{"compound": "orthorhombic Mg2SiO4", "space_group": "Cmc21", "method": "r2SCAN", "maximum polar-mode LO frequency ωLO [1/cm]": 931}
{"compound": "orthorhombic LaY2TaO7", "space_group": "Cmcm", "method": "r2SCAN", "maximum polar-mode LO frequency ωLO [1/cm]": 708}